Simulation summary

Sc2YAlN4 [Cm] | PBEsol | formation energy: -1.69 eV per atom
Ga₃InSb₄ [Amm2] | PBE+D3 | formation energy: -0.16 eV per atom
Co₅Fe₃ [Pmm2] | PBEsol (remark: doubtful: it includes the strain energy of another functional's geometry) | formation energy: 0.02 eV per atom
Sc3V3N8 [P-6] | PET-OMat-S (machine-learned potential) | formation energy: -1.07 eV per atom
MoWSn₂S₈ [Pmm2] | LDA (remark: doubtful: it includes the strain energy of another functional's geometry) | formation energy: -0.54 eV per atom
CuNi₄La [P6̄m2] | MACE-MPA-0 (machine-learned potential) | formation energy: -0.27 eV per atom; vs experiment: CuNi4La (P6/mmm): formation enthalpy -143.1 kJ/mol (298 K)
Cu₂Rh [P3̄m1] | PET-OMat-S (machine-learned potential) | formation energy: 0.04 eV per atom
Cd2SnO4 [Fd-3m] | LDA (remark: doubtful: it includes the strain energy of another functional's geometry) | formation energy: -1.45 eV per atom
HfTiSi4 [F222] | PET-OMat-S (machine-learned potential) | formation energy: -0.48 eV per atom
NiTi₂ZrSi₄ [Pm] | PET-OMat-S (machine-learned potential) | formation energy: -0.54 eV per atom
RuWHf₂N₄ [Pmmm] | PET-OMat-S (machine-learned potential) | formation energy: -0.73 eV per atom
Cr₂YGe [Ama2] | PBE | formation energy: -0.06 eV per atom
W3Mn [R-3m] | LDA | formation energy: 0.13 eV per atom
Ta₃HfC₂As₂ [P3m1] | MACE-MPA-0 (machine-learned potential) | formation energy: -0.39 eV per atom
ZrScH₄ [R3̄m] | r2SCAN (remark: doubtful: it includes the strain energy of another functional's geometry) | formation energy: -0.71 eV per atom
2H-WSSe [P6₃mc] | r2SCAN (remark: doubtful: it includes the strain energy of another functional's geometry) | formation energy: -0.74 eV per atom
TaNb2PO10 [Pm] | TPSS (remark: doubtful: it includes the strain energy of another functional's geometry) | formation energy: -2.27 eV per atom
TaScO₄ [P2₁/c] | PBEsol (remark: doubtful: it includes the strain energy of another functional's geometry) | formation energy: -3.36 eV per atom
Nb₂S₃Te [P3m1] | PBE (remark: doubtful: it includes the strain energy of another functional's geometry) | formation energy: -0.90 eV per atom
Ni₉Pt₂Co [Cmmm] | PBE | formation energy: -0.04 eV per atom
6H-perovskite Ru₂Ba₃LiO₉ | MACE-MPA-0 (machine-learned potential) (remark: not the ground state) | formation energy: -2.03 eV per atom
Ir₄SiGe₃ [R3] | PBE (remark: doubtful: it includes the strain energy of another functional's geometry) | formation energy: -0.22 eV per atom
PdCo₃Si₈ [Cmmm] | PBE (remark: doubtful: it includes the strain energy of another functional's geometry) | formation energy: -0.39 eV per atom
LaCuTi2O6 [P4/mmm] | PBE | formation energy: -2.66 eV per atom
GeH₄ [Cmcm] | TPSS (remark: doubtful: it includes the strain energy of another functional's geometry) | formation energy: 0.33 eV per atom
V₂Ti₃N₅ [R3̄m] | r2SCAN | formation energy: -1.66 eV per atom
CaBa₃ [Pm3̄m] | r2SCAN | formation energy: 0.04 eV per atom
Sn₄CdMgO₆ [P3m1] | PBE | formation energy: -1.17 eV per atom
one-dimensional long-period superstructure Cu₃Pd [P4/mmm] | PBE | formation energy: -0.10 eV per atom
δ-NbN | PBEsol (remark: doubtful: it includes the strain energy of another functional's geometry) | formation energy: -1.20 eV per atom; vs experiment: NbN (phase not stated): formation enthalpy -235.1 kJ/mol (298 K)
Bi₂Y [Cmce] | PBEsol | formation energy: -0.62 eV per atom
Ta3GeSi5 [Cm] | AM05 | formation energy: -0.50 eV per atom